Computed values

crystal & case & method & remark & infrared intensity per cell for polarization perpendicular to the surface [km/mol] \\
\hline
bare Ru(0001) & band of the up-and-down vibration of H bonded to three Ru (one mode per cell) at the reacting site before the step Br* + H* → HBr (earlier: HBr dissociates at a bond to H), 1.0 nm² cell & PBEsol & not checked against measurements & 0.2 \\